Simulation summary

Within r²SCAN+rVV10, bis(N,N'-diisopropylacetamidinato)manganese adsorbed on a full inhibitor layer of aniline (bound by aniline → C6H6N* + ½ H2; 4.5 per nm²) on bare TiN(100) (1.78 nm² cell) is found to have a min. d(H···H) between adsorbate and inhibitor of 2.13 Å, a z(Mn, precursor) − z(top heavy atom, undisturbed layer) of 4.3 Å and a net QTAIM (Bader) charge of the adsorbed species of -0.01 e.

The reaction MoO2(acac)2 → C10H13MoO6* + H* (by C-H scission; MoO2(acac)2 = bis(acetylacetonato)dioxomolybdenum) at a full inhibitor layer of butanethiol (bound by BuSH → C4H9S* + ½ H2; 6.1 per nm²), less one molecule per cell, on clean W(110) surface (1.48 nm² supercell, gas pressure 10 Pa) was studied in transition-state theory on rev-vdW-DF2//r²SCAN+rVV10 (remark: not checked against measurements; an unconfirmed saddle; the reference layer relaxed to a lower form; with estimated vibrations), where its activation energy of the reaction from the adsorbed state, from the local Arrhenius slope at 250 °C equals 1.32 eV, its log k (base 10, k in s⁻¹) for the surface reaction from the adsorbed state at 250 °C equals -3.9, its log10 of the reverse rate constant in s⁻¹ at 250 °C equals 9.1 and its log10 of the reaction probability per impingement at T = 250 °C equals -15.8.

The reaction Mo(PhEt)2 → Mo(PhEt)* + PhEt (Mo(PhEt)2 = bis(ethylbenzene)molybdenum) on bare amorphous HfO2 (1.19 nm² cell) was studied in ωB97M-V//r²SCAN+rVV10 (remark: r2SCAN+rVV10 missed its lab check on barriers; a higher saddle may lie on the way; a lower path may exist; an unconfirmed saddle; crowded by its periodic images; one patch of a glass that a learned potential made), where its energy barrier with respect to the adsorbed state equals 1.99 eV.

Within r²SCAN+rVV10, bis(ethylcyclopentadienyl)ruthenium adsorbed on a full inhibitor layer of (3-aminopropyl)triethoxysilane (bound by APTES → SiC9H22NO3* + ½ H2; 1.3 per nm²) on bare Ru(0001) (1.57 nm² cell) (remark: not checked against measurements) is found to have an E_ads of the molecule (negative = bound) of -0.98 eV.

Within transition-state theory on rev-vdW-DF2//r²SCAN+rVV10, the reaction Mo(CO)6 → Mo(CO)5* + CO on (101) surface of α-cristobalite SiO2 with 4.9 Si–H bonds per nm² (1.63 nm² supercell, gas pressure 10 Pa) (remark: this method missed its lab check on sticking probabilities; a lower path may exist; the saddle may be that of another motion) is found to have a log10(net TOF / s⁻¹) at 150 °C, without competing reactions of -15.4, a log10(net TOF / s⁻¹) at 250 °C, without competing reactions of -12.3, a log10(net TOF / s⁻¹) at 350 °C, without competing reactions of -10.2 and a log10(net TOF / s⁻¹) at 450 °C, without competing reactions of -8.6.

The reaction N-H* + HfCl4 → N-HfCl3* + HCl at a full inhibitor layer of (3-aminopropyl)triethoxysilane (bound by APTES → SiC9H22NO3* + H*; 1.7 per nm²) on amorphous Si3N4 with 4.3×10¹⁴ cm⁻² NH2 and 4.3×10¹⁴ cm⁻² NH (1.16 nm² surface unit cell) was studied in rev-vdW-DF2//r²SCAN+rVV10 (remark: not checked against measurements; its edge-sharing tetrahedra may be unusually reactive; one patch of a glass that a learned potential made; the reference layer relaxed to a lower form; the slab has a lower form), where its transition-state energy relative to the separated reactants equals -0.27 eV, its energy barrier with respect to the adsorbed state equals 1.36 eV and its ΔE‡ shift of the TS level by the inhibitor (inhibited − uninhibited, best site on each) equals 0.80 eV.

Within transition-state theory on r²SCAN+rVV10, the reaction RuO4 → RuO3* + O* at a full inhibitor layer of isopropanol (bound by iPrOH → C3H7O* + ½ H2; 3.4 per nm²), less one molecule per cell, on clean Cu(111) surface (1.48 nm² supercell, gas pressure 10 Pa) (remark: not checked against measurements; the product can fall back, so it assumes a further step that takes 1 s; with estimated vibrations) is found to have a log10(net TOF / s⁻¹) at 150 °C, without competing reactions of -4.2, a log10(net TOF / s⁻¹) at 250 °C, without competing reactions of -3.2 and a log10(net TOF / s⁻¹) at 350 °C, without competing reactions of -2.6.